Calculated properties

the gas-phase ion-pair formation e⁻ + FeCl(CO) → FeCl⁻ + CO⁺ + e⁻ by PBE0-D3(BJ)//ωB97X-D3(BJ) (remark: not checked against measurements) → minimum energy thermochemically required for the reaction at 0 K 14.15 eV
the aqueous cleavage of the Ga-O bond of Ga(OH)2(H2O)-OSn(OH)3 (a cluster model of an oxide of In, Ga, Zn or Sn, such as IGZO or ITO) by H2O2 (keeping its O-O bond), 3 further explicit waters, etchant at 1 mol/L, a path on which the metal first binds the new group by LC-ωPBE-D3(BJ)/SMD//B3LYP-D4 (remark: this method missed its lab check; the change with temperature is unreliable; the metal has fewer neighbors than in many solids, so may react far more easily than its film; the metal may hold too few waters; ωB97M-V's barriers on metals are below measured ones; forms with a further bridge, which can be much lower, were left out) → log10 of the pseudo-first-order Eyring rate constant per bond in s⁻¹ at 80 °C and 1 mol/L etchant 3.8
adsorbed SF4 on the hydroxylated (-111) surface of monoclinic HfO2, with 2.3 terminal and 2.3 bridging OH groups per nm², molecular adsorption, coverage 0.76 nm⁻² by r2SCAN+rVV10 (remark: partly dissociated, with a bond stretched by over 18%; at best metastable, as a reacted form is lower in r2SCAN+rVV10) → d_min(F_ads-Hf_surf) 2.09 Å, d_min(S_ads-O_surf) 2.04 Å, largest Δd(S-F) on adsorption 0.440 Å
an O vacancy with added 2 F near the interface of amorphous Al2O3 on amorphous InGaZn4O7, 1.9 Å into the amorphous Al2O3 from interface 1 by DFT (r2SCAN) (remark: one site in one model; one charge is only metastable; the glass itself may hold the carrier; the same calculation in HSE06 missed its lab check) → thermodynamic charge-state transition energy (+1/0) measured from the valence band top of amorphous InGaZn4O7 -0.27 eV
a-InGaZnO4 obtained at a quenching rate of 270 K ps⁻¹, O vacancy (charge +1; the missing O was bonded to 1 Ga and 2 Zn; nearest metals Ga at 1.6 Å, Zn at 2.0 Å, Zn at 2.4 Å, Ga at 2.7 Å and Ga at 2.7 Å) by LAK on r2SCAN geometries (remark: not checked against measurements; a learned potential made the glass; this form is never the stable one in HSE06) → rms width of the whole ESR spectrum from In, Ga and H hyperfine coupling 81.9 mT, second-moment width √M_2 of the full In, Ga and H ESR hyperfine envelope omitting the nucleus with the largest share of M_2 9.3 mT, effective fraction of the ~170-atom cell over which the spin is delocalised (participation ratio) 0.038
orthorhombic Hf0.5Zr0.5O2 sandwiched between W(001) electrodes, O atom (bonded to 2 Zr at 2.10 to 2.13 Å and 2 Hf at 2.15 to 2.35 Å; 4.4 Å into the orthorhombic Hf0.5Zr0.5O2 from the electrode's outer plane that the polarization points away from) in a stack by r2SCAN ΔSCF (remark: atoms' shifts narrowly missed their lab check; one small model of the interface; the shift's zero is unsure by a few tenths of an eV) → ΔBE(O 1s) vs. the o-Hf0.5Zr0.5O2 mean at 3–5.5 Å from the metal 0.54 eV
freestanding ZrO2 membrane with (011) faces and 8 cation layers, derived from the centrosymmetric Pbcn polymorph, 3 adsorbed H2O per face per 38 Å² surface unit cell, indices based on a 5.0 × 5.6 × 5.2 Å unit cell by r2SCAN+rVV10 (remark: not checked against measurements; the Pbcn crystal isn't quite a minimum; sensitive to the arrangement of H) → mean bond length of oxygen with 2 cation neighbours on the face of lower vacuum level E_vac 2.03 Å, ⟨q_Bader⟩ of O bound to 2 cations at the lower-E_vac surface -1.30 e, mean bond length of oxygen with 3 cation neighbours on the face of lower vacuum level E_vac 2.13 Å, ⟨q_Bader⟩ of O bound to 3 cations at the lower-E_vac surface -1.32 e, mean bond distance of OH attached to 1 cation on the side with the lower vacuum level 2.08 Å, mean q_Bader of OH bound to 1 cation (face with lower E_vac) -0.69 e
α′-Ag3In, r2SCAN-relaxed structure by DFT (PBEsol) → ρ₀ × λ, isotropic constant electron mean free path 9.14 ×10⁻¹⁶ Ω m²
Mo in Im-3m, free-standing 0.67 nm thick (110) film, 3 atomic layers, 300 K, current along [1-1-1], by projection on atomic spheres by DFT (r2SCAN) → G_layer/G_total (ballistic, layer 1 from the top) 39.6 %, G_layer/G_total (ballistic, layer 2 from the top) 20.8 %
amorphous Al2O3 on amorphous InGa3Zn2O8, O atom (bonded to 2 Ga at 1.88 to 2.13 Å, 1 Al at 1.94 Å and 1 In at 2.42 Å; 2.8 Å from the defect's centre; 0.2 Å into the amorphous InGa3Zn2O8 from the interface) at an O vacancy with added Cl (charge +1; 0.8 Å into the amorphous InGa3Zn2O8 from the interface) in a stack by HSE06 ΔSCF (remark: atoms' shifts narrowly missed their lab check; one small model of the interface) → O 1s core-electron binding energy shift (ΔCEBE), zeroed at the interior average of the amorphous InGa3Zn2O8 film without the defect 0.88 eV
wurtzite ZnO in P63mc, Cu on Zn's site next to a vacancy of Zn, charge 0, spin 3/2, about C1 symmetry, nucleus: Zn with 4 O at 1.94 to 2.00 Å, 5.63 Å from the atom with the most spin by PBEsol on HSE06 geometries (remark: another electronic state than HSE06's; sensitive to the k-mesh; the isotropic part lacks core polarization) → isotropic hyperfine coupling constant of ⁶⁷Zn -4.00 MHz, ⁶⁷Zn dipolar hyperfine coupling T (A∥ = a_iso + 2T) -0.46 MHz
polar orthorhombic (Pca21) HfO2 with Pb on 3.12% of the cation sites and compensating vacancies on 1.56% of the O sites, stress-free, one quasi-random Hf31PbO63 cell, uniform polarization reversal with the polar and spacer layers swapping roles by DFT (PBEsol) (remark: not checked against measurements) → E_reversed − E_initial (dopants fixed in place) 24.6 meV per formula unit, ½ΔP on switching, c-axis component 50.9 μC/cm²